ScGaN2 (P3m1), +4.5% biaxial strain in the (11-20) plane, other dimensions held by LDA -> total energy per atom referenced to zero strain 53.33 meV per atom, average in-plane stress (σ<sub>xx</sub> + σ<sub>yy</sub>)/2 (tensile > 0) 13.97 GPa